DFT results

monoclinic YInScAlN4 in Cm | SevenNet-0 (machine-learned potential) | volume: 14.9 Å³/atom
Fe2P-type Pt2Ge | DFT (LDA) | volume: 15.0 Å³/atom